Simulation summary

We ran r2SCAN on a C-for-O substitution adjacent to a N-for-O substitution (CO–NO) in monoclinic zirconium oxide (charge +3, at a 3-fold site of O, C1 symmetry, atom: the defect's N, with 1 C and 3 Zr as neighbours) and found that its single-atom spring constant k_max along the stiffest direction with all other atoms clamped is 104.1 eV/Å², its middle eigenvalue of the on-site force-constant matrix with all other atoms held fixed is 7.36 eV/Å² and its minimum principal value of the onsite force-constant tensor Φii (all other atoms clamped) is 6.23 eV/Å².
When Be on Al's site next to a vacancy of N in wurtzite AlN (P63mc) (charge -1, Cs symmetry, atom: the defect's Be, with 3 N as neighbours) is calculated with r2SCAN, the single-atom spring constant k_max along the stiffest direction with all other atoms clamped is 14.2 eV/Å², the middle eigenvalue of the on-site force-constant matrix with all other atoms held fixed is 13.0 eV/Å² and the minimum principal value of the onsite force-constant tensor Φii (all other atoms clamped) is 7.21 eV/Å².
When a N-for-O substitution adjacent to a P-for-Si substitution (NO–PSi) in zirconium orthosilicate (ZrSiO₄) (I4₁/amd) (charge +1, Cs symmetry, atom: the defect's N, with 1 P, 2 Zr and 4 O as neighbours) is calculated with r2SCAN, the single-atom spring constant k_max along the stiffest direction with all other atoms clamped is 42.8 eV/Å², the middle eigenvalue of the on-site force-constant matrix with all other atoms held fixed is 11.1 eV/Å² and the minimum principal value of the onsite force-constant tensor Φii (all other atoms clamped) is 6.80 eV/Å².
We ran r2SCAN on a Sc-for-Si substitution adjacent to F at an interstitial site (Sc_Si–Fᵢ) in 4H-silicon carbide (4H polytype, charge -2, Cs symmetry, atom: the defect's F, with 3 Si, 1 Sc and 4 C as neighbours) and found that its single-atom spring constant k_max along the stiffest direction with all other atoms clamped is 16.8 eV/Å², its middle eigenvalue of the on-site force-constant matrix with all other atoms held fixed is 16.6 eV/Å² and its minimum principal value of the onsite force-constant tensor Φii (all other atoms clamped) is 10.8 eV/Å².